Computed values

crystal & space group & system & theory & directional harmonic mean hole mass ⟨1/m$_{h}$*⟩⁻¹ [m₀] & measured \\
\hline
carbon (C) & C2/m & uniaxially strained by +1% along [100], zero transverse strain & SCC-DFTB (tight binding) & 0.720 & unstrained C (diamond, Fd-3m): hole mass = 0.75 m_e (Hall effective mass) \\